Calculated properties

| crystal | symmetry | case | method | work function [eV] |
|---|---|---|---|---|
| B$_{3}$Fe$_{4}$ | C2/c, monoclinic | (001) facet, d$_{slab}$ = 3.7 Å | DFT (LDA) | 4.60 |